L10 NiCu; PET-OMat-S (machine-learned potential); atomic volume: 11.2 Å3/atom
Rh<sub>3</sub>Co<sub>3</sub>Al<sub>2</sub> [P-6m2]; DFT (PBEsol); calculated band gap: 0.00 eV
Sc<sub>2</sub>YAlN<sub>4</sub> [P4/mmm]; DFT (PBEsol); formation energy: -1.71 eV/atom
YScIn<sub>2</sub>N<sub>4</sub> [Cm], -2% isotropic strain within the (100) plane; DFT (PBEsol); calculated band gap: 1.24 eV
CsCoSi<sub>3</sub>O<sub>8</sub> [C2]; PBE+U; formation energy: -2.77 eV/atom
AuCuSn<sub>8</sub> [C222], -0.5% isotropic strain within the (001) plane; optB88-vdW; density of electronic states g(E) within roughly 0.2 eV on either side of the Fermi level: 0.454 states/eV per atom; elastic strain energy: 0.401 meV per atom; mean in-plane stress σ<sub>∥</sub> (positive = tensile): -0.481 GPa
Zn<sub>2</sub>SO [Cm]; DFT (PBEsol); harmonic mean of the directional hole effective masses: 0.431 m_0
C15 NaPt<sub>2</sub>; PET-OMAD-S (machine-learned potential); wavenumber of the lowest-lying optical phonon at the Brillouin zone centre (negative if imaginary): 73.01 1/cm
PtSn<sub>4</sub> [Ccce]; revTPSS; density of electronic states g(E) within roughly 0.4 eV on either side of the Fermi level: 0.335 states/eV per atom
Ge5Si3 [P3m1], at 2 GPa; Tersoff (force field); wavenumber of the lowest-lying optical phonon at the Brillouin zone centre (negative if imaginary): 79.05 1/cm
SrPb [Cmcm]; DFT-LDA (remark: doubtful); Fermi-surface average of v<sub>F</sub>: 4.526 10⁵ m/s
half-Heusler ScNiBi; HSE06 hybrid DFT; calculated band gap: 0.28 eV
TeBr<sub>2</sub> [P4<sub>2</sub>/mnm], external pressure of 4 GPa; rev-vdW-DF2; calculated band gap: 0.00 eV
zinc blende GeC; DFT-LDA; atomic volume: 11.8 Å3/atom
PtSe2, sheet; DFT-LDA; electron affinity (EA): 4.61 eV
LiAlNi4Se8 [F-43m]; HSE06 hybrid DFT; calculated band gap: 0.00 eV